DFT results

r²SCAN predicts that LaPd2GeSi in No. 107 has a formation energy of -0.9 eV/atom. r²SCAN predicts that Fe2Ni9Ga in P4/mmm has a formation energy of -0.2 eV/atom. In the lab, Be3(AsO4)2 (phase not stated) shows a formation enthalpy of -2738.1 kJ/mol (298.15 K). r²SCAN gives Be3(AsO4)2 in No. 15 a formation energy of -2.1 eV/atom. r²SCAN predicts that ScHfPSe in R3m has a formation energy of -1.6 eV/atom.